First-principles data

compound & space group & method & remark & formation energy referenced to the Pmm2 phases of Sc$_2$CuGa$_3$ and Sc$_2$AgGa$_3$ [meV per atom] \\
\hline
Sc$_4$CuAgGa$_6$ & Fmm2, No. 42 & hybrid DFT (HSE06) & doubtful: the cell and its end members may not have kept one structure & 3.079 \\